Formula  Space group  Functional  Remark  Result
InAlPAs  Pmm2  PET-OMAD-S (machine-learned potential)  without LO-TO splitting  highest zone-center phonon 406 cm⁻¹
Cd1 La1  #63  DFT-r2SCAN  -  density 6.901 g/cm³; mean distance to the nearest neighbour 3.198 Å; lattice constant a 3.723 Å; lattice constant b 12.91 Å; lattice constant c 5.034 Å; mean distance from the Cd site to its 2 nearest neighbours 3.055 Å
Ga2 Mg1 Nb1  #123  DFT-r2SCAN  -  density 6.493 g/cm³; mean distance to the nearest neighbour 2.828 Å; lattice constant a 4.112 Å; lattice constant c 3.883 Å; mean distance from the Nb site to its 12 nearest neighbours 2.854 Å
Cd6 S5 Te1  #8  PET-OMat-S (machine-learned potential)  -  volume 27.7 Å³ per atom